crystal, symmetry, case, theory, remark, volume [Å³/atom]
tetragonal Ge3 Mn4 Sn1 Sr4, "I4mm, #107", -, DFT (r2SCAN), not the ground state; doubtful, 25.7
monoclinic Ag2 As1 Bi1 O6, "C2, #5", +1.2% uniaxial strain along [100], DFT-PBEsol, -, 13.6